## indium monoantimonide-IV in Cmcm, Ge incorporated on the Sb sublattice (Ge$_\text{Sb}$) (6-fold site), 1/12 substitution
HSE06 hybrid DFT results
remark: doubtful
density of states N(E) averaged over approximately E$_F$ ± 0.4 eV: 0.300 states/eV per atom

## americium(III) oxybromide, Y incorporated on the Am sublattice (Y$_\text{Am}$) in a sheet, with 12.5% yttrium
PBEsol+U results
remark: doubtful
density of states N(E) averaged over approximately E$_F$ ± 0.4 eV: 0.001 states/eV per atom

## SrRu$_2$IrGa$_4$ in R$\bar{3}$m
optB88-vdW results
density of states N(E) averaged over approximately E$_F$ ± 0.4 eV: 0.527 states/eV per atom

## Hf$_2$TaAlC$_3$ in R3m, neutral vacant Hf site (Va$_\text{Hf}$) (site 2 of 2), supercell of 28 atoms
optB86b-vdW results
density of states N(E) averaged over approximately E$_F$ ± 0.4 eV: 0.418 states/eV per atom

## Zr$_4$AlN$_2$ in Cmcm, neutral vacant Zr site (Va$_\text{Zr}$) (3-fold site), supercell of 28 atoms
r2SCAN+D3(BJ)-ATM results
density of states N(E) averaged over approximately E$_F$ ± 0.4 eV: 0.378 states/eV per atom

## hexagonal zirconium(II) oxide in P$\bar{6}$2m, Ag incorporated on the Zr sublattice (Ag$_\text{Zr}$) (6-fold site), 1/18 substitution
SOGGA results
density of states N(E) averaged over approximately E$_F$ ± 0.4 eV: 0.255 states/eV per atom

## rock-salt cadmium(II) selenide
DFT (PBEsol) results
density of states N(E) averaged over approximately E$_F$ ± 0.4 eV: 0.285 states/eV per atom

## Zr$_5$Pb$_3$Se in P6$_3$/mcm, Te incorporated on the Se sublattice (Te$_\text{Se}$), 1/4 substitution
r2SCAN+SOC results
density of states N(E) averaged over approximately E$_F$ ± 0.4 eV: 0.469 states/eV per atom

## Y$_2$BiO$_2$ in I4/mmm, Zr incorporated on the Bi sublattice (Zr$_\text{Bi}$), 1/5 substitution
vdW-DF results
density of states N(E) averaged over approximately E$_F$ ± 0.4 eV: 0.250 states/eV per atom

## Zr$_6$C$_5$ in C2/m, Ge incorporated on the C sublattice (Ge$_\text{C}$) (site 1 of 3), 1/15 substitution
optB88-vdW results
density of states N(E) averaged over approximately E$_F$ ± 0.4 eV: 0.309 states/eV per atom

## LaGe$_5$ in Immm
vdW-DF3-opt2 results
density of states N(E) averaged over approximately E$_F$ ± 0.4 eV: 0.425 states/eV per atom

## MgSc$_2$ZrO in P4/mmm, neutral vacant Zr site (Va$_\text{Zr}$), supercell of 40 atoms
HSE06 hybrid DFT results
density of states N(E) averaged over approximately E$_F$ ± 0.4 eV: 0.520 states/eV per atom

## 6R-tantalum(IV) selenide in R3m, Na incorporated on the Ta sublattice (Na$_\text{Ta}$) (site 1 of 2), 1/8 substitution
HSE06 hybrid DFT results
remark: doubtful: the cells may differ in a second way, such as a distortion that only some of them made, so their differences needn't come from the stated change
density of states N(E) averaged over approximately E$_F$ ± 0.4 eV: 0.372 states/eV per atom

## Ca$_2$AgAl$_7$ in P$\bar{4}$m2, Cu incorporated on the Ag sublattice (Cu$_\text{Ag}$), 1/4 substitution
HSE06 hybrid DFT results
density of states N(E) averaged over approximately E$_F$ ± 0.4 eV: 0.204 states/eV per atom

## BaLaAu$_2$Zn$_2$ in P$\bar{3}$m1, In incorporated on the Zn sublattice (In$_\text{Zn}$), 1/8 substitution
optPBE-vdW results
density of states N(E) averaged over approximately E$_F$ ± 0.4 eV: 0.756 states/eV per atom

## Zr3Ti5N8 in F222, P substituting for N (site 2 of 5), 1 in 16
r2SCAN meta-GGA results
density of states N(E) averaged over approximately E$_F$ ± 0.4 eV: 0.419 states/eV per atom

## TiNb$_2$Sn in P4$_2$/mmc
MS1 results
remark: doubtful: the average over energy may be far from the value at the Fermi level itself, and can even change the other way
density of states N(E) averaged over approximately E$_F$ ± 0.4 eV: 1.177 states/eV per atom

## Ag$_2$TcI$_6$ in R$\bar{3}$, Bi incorporated on the Tc sublattice (Bi$_\text{Tc}$), 1/4 substitution
DFT (PBEsol) results
density of states N(E) averaged over approximately E$_F$ ± 0.4 eV: 0.802 states/eV per atom

## MgAg$_5$Zn$_2$ in I4/mcm
r2SCAN-L results
density of states N(E) averaged over approximately E$_F$ ± 0.4 eV: 0.269 states/eV per atom

## V$_2$HfTa$_2$C$_5$ in R3m, N incorporated on the C sublattice (N$_\text{C}$) (next to 3 Hf and 3 Ta), 1/20 substitution
DFT-LDA results
density of states N(E) averaged over approximately E$_F$ ± 0.4 eV: 0.403 states/eV per atom

## Ba2MgAu in R3m, Pb substituting for Mg, 1 in 7
r2SCAN meta-GGA results
density of states N(E) averaged over approximately E$_F$ ± 0.4 eV: 0.897 states/eV per atom

## SrMg2Rh2 in I4/mmm
r2SCAN meta-GGA results
density of states N(E) averaged over approximately E$_F$ ± 0.4 eV: 0.477 states/eV per atom

## PtPd$_5$As in P4/mmm, neutral vacant Pd site (Va$_\text{Pd}$) (11-fold site), supercell of 28 atoms
r2SCAN+SOC results
density of states N(E) averaged over approximately E$_F$ ± 0.4 eV: 0.734 states/eV per atom

## Hf$_2$MoGa$_5$ in I4/mmm
HSE06 hybrid DFT results
density of states N(E) averaged over approximately E$_F$ ± 0.4 eV: 0.395 states/eV per atom

## TiTaWRu in P4mm, neutral vacant Ta site (Va$_\text{Ta}$), supercell of 32 atoms
r2SCAN+SOC results
density of states N(E) averaged over approximately E$_F$ ± 0.4 eV: 0.642 states/eV per atom

## Sc$_3$Pd$_2$Al$_3$Si in P31m, Ag incorporated on the Pd sublattice (Ag$_\text{Pd}$), 1/12 substitution
OFR2 results
density of states N(E) averaged over approximately E$_F$ ± 0.4 eV: 0.479 states/eV per atom

## Rh4Cu3Ag2 in Imm2
DFT (PBEsol) results
density of states N(E) averaged over approximately E$_F$ ± 0.4 eV: 1.148 states/eV per atom
Rh$_4$Cu$_5$–Rh$_4$Ag$_5$ mixing energy (I4/mmm endmembers as reference): 29.09 meV/atom

## Ba$_2$VS$_4$ in I4/mmm, Fe incorporated on the vanadium sublattice (Fe$_\text{V}$), 1/5 substitution
r2SCAN meta-GGA results
density of states N(E) averaged over approximately E$_F$ ± 0.4 eV: 0.348 states/eV per atom
spin polarisation in the vicinity of the Fermi level: 61.12 %
cell spin magnetic moment: 7.879 Bohr magnetons
maximum site-projected spin moment: 3.737 Bohr magnetons

## Mg$_3$RuZn$_8$ in P3m1, neutral vacant Mg site (Va$_\text{Mg}$) (next to 4 Mg and 12 Zn), supercell of 36 atoms
r2SCAN+SOC results
density of states N(E) averaged over approximately E$_F$ ± 0.4 eV: 0.255 states/eV per atom

## Ru$_3$Sn$_2$S$_2$ in R$\bar{3}$m
r2SCAN meta-GGA results
density of states N(E) averaged over approximately E$_F$ ± 0.4 eV: 0.935 states/eV per atom

## Sc8TeS3 in I4mm
r2SCAN meta-GGA results
density of states N(E) averaged over approximately E$_F$ ± 0.4 eV: 0.735 states/eV per atom

## Mg$_5$GaSn in P4/mmm, Si incorporated on the Ga sublattice (Si$_\text{Ga}$), 1/8 substitution
DFT (PBEsol) results
remark: doubtful
density of states N(E) averaged over approximately E$_F$ ± 0.4 eV: 0.286 states/eV per atom